formula & space group & method & mean interband ε2 from 800 to 2500 nm \\
\hline
Pd$_{2}$RhS$_{4}$ & Imma, orthorhombic & r2SCAN & 21 \\
Ag$_{4}$Te$_{2}$SeS$_{5}$ & Amm2, orthorhombic & r2SCAN+rVV10 & 5.4 \\
Ca$_{4}$AgInN$_{2}$ & Amm2, orthorhombic & r2SCAN & 16 \\
SrRu4B4 & P42/n & r2SCAN & 27 \\
Ni$_{3}$GaAl$_{2}$ & P4/mmm, tetragonal & r2SCAN & 3.6 \\
CaRh$_{2}$Ga$_{9}$ & P6/mmm, hexagonal & r2SCAN & 26 \\
Pd5HgSe & P4/mmm & r2SCAN & 50 \\
Ti$_{5}$O$_{2}$ & C2/c, monoclinic & r2SCAN & 35 \\
Zr2InSb3 & P-4m2 & r2SCAN & 20 \\
GaHfS & P4/nmm, tetragonal & r2SCAN & 11 \\
ZrGaSi & Cmcm, orthorhombic & r2SCAN & 23 \\
La$_{2}$RhPd & Amm2, orthorhombic & r2SCAN & 22 \\